{"compound": "wurtzite ZnO", "space_group": "P63mc", "system": "N on O's site next to interstitial Li, charge +1, spin 1/2, about Cs symmetry, nucleus: Zn with 3 O at 1.91 to 2.08 Å, 1 N at 1.96 Å and 1 Li at 2.38 Å, 1.96 Å from the atom with the most spin, mean of 2 alike", "method": "DD-PBE0 on HSE06 geometries", "remark": "the isotropic part lacks core polarization", "isotropic hyperfine coupling constant of ⁶⁷Zn [MHz]": -22.0, "axial hyperfine parameter b(⁶⁷Zn) (where A∥ = a + 2b) [MHz]": -1.72}